Simulation summary

| crystal | symmetry | system | method | remark | theoretical energy gap [eV] | experiment |
|---|---|---|---|---|---|---|
| Cd4ZnSeTe4 | R3m | (11-20) surface, 6.7 Å film | LDA | - | 1.55 | - |
| YSc2Pd3 | P4/mmm | (110) surface, 7.1 Å film | r2SCAN+D3(BJ) | - | 0.00 | - |
| orthorhombic LaCoRhPt₃ | Imma, #74 | - | HSE06 | not the ground state | 0.00 | - |
| trigonal ordered Mg₀.₅Cd₀.₅S₀.₅Se₀.₅ (112̄0) surface | P3m1, #156 | d_slab = 4.2 Å | HSE12 | - | 4.05 | - |
| tetragonal HfTe₄ (110) surface | P4/mcc, #124 | d_slab = 18.4 Å | HSE06 | - | 0.00 | - |
| orthorhombic Pt₃Si | Pnma, #62 | - | HSEsol | - | 0.00 | - |
| monoclinic Pd₂AsTe (010) surface | P2₁/c, #14 | d_slab = 6.4 Å | AM05 | - | 0.00 | - |
| cubic TiNb₂Mo | Fm3̄m, #225 | - | HSE06 | - | 0.00 | - |
| monoclinic Y₃Ag₈ (110) surface | C2/m, #12 | d_slab = 7.6 Å | HISS | - | 0.00 | - |
| Co₃Zn₂Ge₂ | - | thin film exposing the (0001) face, thickness: approx. 13 Å, indexing: ordered cell | HSE06 | - | 0.00 | - |
| monoclinic ordered SnMoS₂.₅Se₁.₅ | Cm, #8 | - | r2SCAN+D3(BJ)-ATM | - | 0.34 | - |
| orthorhombic IrAl₃ (010) surface | Pnma, #62 | d_slab = 11.5 Å | HSE06 | - | 0.00 | - |
| rhombohedral ordered Cd₀.₆Zn₀.₄Se₀.₄Te₀.₆ (112̄0) surface | R3m, #160 | d_slab = 6.5 Å | HSE06 | - | 2.32 | - |
| InSn2 | I4/mmm | (001) surface, 22.1 Å film | LDA+SOC | - | 0.00 | - |
| orthorhombic Mg₃STe₂ | Imm2, #44 | - | GW (G0W0@r2SCAN) | - | 3.56 | - |
| tetragonal DyCu₂Si₂ | I4/mmm, #139 | - | HSE06 | - | 0.00 | - |
| orthorhombic MgRuGa (100) surface | Amm2, #38 | d_slab = 14.7 Å | r2SCAN+SOC | - | 0.00 | - |
| tetragonal BaAl₂S₄ | P4/nbm, #125 | - | HISS+SOC | - | 5.40 | BaAl2S4 (cubic, Pa-3): band gap 4.1 eV |
| monoclinic Pt₆Ni₅Al (100) surface | C2/m, #12 | d_slab = 19.4 Å | HSE06 | - | 0.00 | - |
| HfZrTa2Si2 | I4mm | (100) surface, 5.7 Å film | PBEsol | - | 0.00 | - |
| triclinic TaMo₄Se₁₀ | P1, #1 | two-dimensional structure, layer count 2 | r2SCAN+D3(BJ) | - | 0.00 | - |
| tetragonal Rh₃Pt | I4/mmm, #139 | - | BEEF-vdW | - | 0.00 | - |
| monoclinic ordered LiBiSe₀.₅S₀.₅ | Pm, #6 | - | LAK | - | 0.00 | - |
| CoAg2Al2 | R3m | - | HSE06 | - | 0.00 | - |